DFT results

At the r2SCAN+rVV10 level, a loss peak (mostly the O-H stretch of weakly hydrogen-bonded OH bonded to two Hf; the higher in wavenumber of 2 such) in the infrared difference spectrum (after less before, reacting groups only, field normal to the surface, 20 cm-1 line width) of the step O-H* + O-HfCl3* → (O)2HfCl2* + HCl (earlier: HfCl4 binds at O-H and loses Cl as HCl) on amorphous HfO2 slab bearing 6.7 OH per square nanometer of surface (1.2 nm² cell) (remark: not checked against measurements; one small patch, and a learned potential made the glass; the product may have lower forms) shows an IR intensity loss per cell (equivalent single line of the same peak height) of 61 km/mol.
According to r2SCAN+rVV10, a loss peak (mostly the N-H stretch of hydrogen-bonded NH2 bonded to Si; the higher in wavenumber of 2 such) in the infrared difference spectrum (after less before, reacting groups only, field normal to the surface, 20 cm-1 line width) of the step N-H* + N-Hf(NH2)3* → (N)2Hf(NH2)2* + NH3 (earlier: HfCl4 binds at N-H and loses Cl as HCl, then NH3 replaces the grafted group's Cl with NH2, releasing HCl (three times)) on (0001)-oriented β-Si3N4 with 6.0 NH2 and 6.0 NH surface species per nm² (1.5 nm² cell) (remark: not checked against measurements; the product may have lower forms) has an IR intensity loss per cell (equivalent single line of the same peak height) of 27 km/mol.
At the r2SCAN+rVV10 level, a loss peak (mostly the O-H stretch of weakly hydrogen-bonded OH bonded to Si) in the infrared difference spectrum (after less before, reacting groups only, field normal to the surface, 20 cm-1 line width) of the step O-H* + O-MoOCl3* → (O)2MoOCl2* + HCl (earlier: MoOCl4 binds at O-H and loses Cl as HCl) on amorphous SiO2 slab bearing 4.1 OH per square nanometer of surface (1.5 nm² cell) (remark: not checked against measurements; one small patch, and a learned potential made the glass; the product may have lower forms) shows an IR intensity loss per cell (equivalent single line of the same peak height) of 93 km/mol.
According to r2SCAN+rVV10, a loss peak (mostly the O-H stretch of OH bonded to Ga and In; the higher in wavenumber of 2 such) in the infrared difference spectrum (after less before, reacting groups only, field normal to the surface, 20 cm-1 line width) of the step O-H* + AlMe3 → O-AlMe2* + CH4 on amorphous InGaZnO4 with 6.9 OH per nm² (1.2 nm² cell) (remark: not checked against measurements; one small patch, and a learned potential made the glass; the product may have lower forms) has an IR intensity loss per cell (equivalent single line of the same peak height) of 5.2 km/mol.
According to r2SCAN+rVV10, a loss peak (mostly the O-H stretch of OH bonded to two Al; the higher in wavenumber of 2 such) in the infrared difference spectrum (after less before, reacting groups only, field normal to the surface, 20 cm-1 line width) of the step O-H* + Ru(EtCp)2 → O-Ru(EtCp)* + EtCpH on surface-hydroxylated α-Al2O3(0001) with bridge-bonded OH at an areal density of 15.3 nm⁻² (1.4 nm² cell) (remark: not checked against measurements; the product may have lower forms) has an IR intensity loss per cell (equivalent single line of the same peak height) of 25 km/mol.